First-principles data

tetradymite-type Sb2SeTe2, point defect Y_Sb, 1 out of 14
functional: r²SCAN+D3(BJ)
energy of substitution: -4.20 eV

TaFeAs (Pnma, orthorhombic), vanadium-for-tantalum substitution, 1 out of 8
functional: DFT (PBEsol)
energy of substitution: 0.16 eV

Si2GeSn (P2/m), Sb substituting for Si (next to 1 Ge and 3 Si), 1 in 16
functional: DFT (r2SCAN)
remark: doubtful
energy of substitution: 0.39 eV

CuIn2PSe2 (I-4m2), Cd substituting for Cu, 1 in 5
functional: DFT (r2SCAN)
energy of substitution: 0.14 eV